hydroxylated α-cristobalite SiO2(101) (single silanols, 4.9 OH/nm²), band of the C-C stretch of CH bonded to two C and Hf (the higher in wavenumber of 2 such; 4 modes per cell) at the reacting site after the step O-H* + HfCp2Me2 → O-Hf(C5H5)2Me* + CH4, computational cell 1.6 nm² in area
functional: r2SCAN+rVV10
remark: not checked against measurements; the product may have lower forms
IR intensity per cell with the field normal to the surface: 1.0 km/mol